r2SCAN-D4//ωB97X-D3(BJ) predicts that the gas-phase dissociative ionization e⁻ + Hf(NCO) → Hf + NCO⁺ + 2 e⁻ (remark: not checked against measurements; an atom's spin-orbit lowering may be too small) has a thermochemical threshold Eth(0 K) of 16.95 eV. r2SCAN-D4//ωB97X-D3(BJ) gives the reaction OsOF4(g) + e⁻ → OsOF3⁺(g) + F(g) + 2e⁻ (remark: not checked against measurements) a thermochemical threshold Eth(0 K) of 14.16 eV. PBE0-D3(BJ)//ωB97X-D3(BJ) gives the gas-phase electron-impact dissociative ionization FeBr2(CO)4 + e⁻ → CO⁺ + FeBr2(CO)3 + 2e⁻ (remark: not checked against measurements; a ground state's spin is unsure) a thermochemical threshold Eth(0 K) of 14.95 eV. ωB97M-V//ωB97X-D3(BJ) gives dissociative electron attachment to gas-phase GeH2FCl yielding F⁻ and GeH2Cl (remark: not checked against measurements) a thermochemical threshold Eth(0 K) of 2.01 eV. ωB97M-V//ωB97X-D3(BJ) predicts that the gas-phase electron-impact dissociative ionization SrCl + e⁻ → Sr⁺ + Cl + 2e⁻ (remark: not checked against measurements) has a thermochemical threshold Eth(0 K) of 9.91 eV. B2GP-PLYP-D3(BJ)//ωB97X-D3(BJ) gives the formation of the AsH3⁺/LaCl3⁻ ion pair in electron collisions with free LaCl3(AsH3) molecules (remark: not checked against measurements) a thermochemical threshold Eth(0 K) of 8.93 eV. CCSD(T)//ωB97X-D3(BJ) gives the gas-phase dissociative electron attachment e⁻ + GaMe2F → GaMe2 + F⁻ (remark: not checked against measurements) a thermochemical threshold Eth(0 K) of 2.56 eV. r2SCAN-D4//ωB97X-D3(BJ) predicts that the reaction ZrClBr3(g) + e⁻ → ZrBr3⁺(g) + Cl⁻(g) + e⁻ (remark: not checked against measurements) has a thermochemical threshold Eth(0 K) of 8.94 eV.